First-principles data

With PET-MAD-S 1.6 (machine-learned potential), we obtain for Cu2CdSnO4 in C2/m, No. 12 (+2% (001) biaxial strain) an energy relative to the unstrained cell of 8.077 meV/atom and a mean in-plane stress, positive in tension of 4.575 GPa.

Calculations on GaAlN2 in P3m1 with GGA-PBE yield a mean electron mass of 0.23 m_e.

Calculations on InAuSb2 in P3m1, No. 156 with GGA-PBE yield a volume of 33.5 Å³/atom.

With GGA-PBEsol, we obtain for ScZnAlO4 in R3m, No. 160 an elastic constant C33 of 275.0 GPa and an elastic constant C44 of 52.31 GPa.